Calculated properties

1. ScCr2Ga4 (space group I4/mmm): PBEsol C13 66.91 GPa, C33 289.2 GPa, C44 81.22 GPa, highest spin moment of any atom 0.224 μ_B, Poisson's ratio (Voigt–Reuss–Hill average) 0.256, v_L (polycrystal) 5.998 km s⁻¹
2. Ru5CuAl6 (space group C2/m), Si substituting for Al (next to 6 Al, 2 Cu and 6 Ru), 1 in 12: PET-OMAD-S (machine-learned potential) substitution energy E_sub -0.47 eV
3. MgGa2 (space group Fd-3m), neutral V_Mg center, 48 atoms per supercell: LDA (remark: doubtful) electronic DOS in a window of about ±0.4 eV centered on the Fermi energy 0.448 states/eV per atom
4. Sc4TaP5 (space group Immm): r2SCAN electronic DOS in a window of about ±0.4 eV centered on the Fermi energy 0.269 states/eV per atom
5. dipotassium nickel tetrafluoride (space group I4/mmm): PBEsol+DMFT (remark: not the ground state) largest lasting magnetic moment of any d shell in the paramagnetic regime 1.931 μ_B, largest instantaneous d-electron local moment 1.948 μ_B
6. Y2CN2O2 (space group P-3m1), (11-20) slab, film thickness 5.5 Å: r²SCAN+rVV10 calculated electronic band gap 3.12 eV
7. Au2AlGaGe2Se8 (space group C2): r2SCAN E_form -0.43 eV per atom
8. Cu3AsTe4 (space group Fmm2): mBEEF electronic DOS in a window of about ±0.4 eV centered on the Fermi energy 0.386 states/eV per atom
9. Mn3Ni (space group P63/mmc), (10-10) slab, film thickness 12.8 Å: r2SCAN mean nearest-neighbor separation 2.354 Å, slab thickness d between the centres of the outermost atoms 11.27 Å, separation of the closest pair of atoms 2.281 Å
10. Fe2Ir2Mn2AlGa (space group P-4m2): r2SCAN magnetization M 1.74 μB/atom
11. VCr2Co3Rh2 (space group C2/m): PBEsol average distance d_avg from Rh to the 12 nearest atoms 2.535 Å, average distance d_avg from Co to the 12 nearest atoms 2.535 Å
12. Zr3Sc5Pb8 (space group Cm): PBEsol E_form -0.29 eV per atom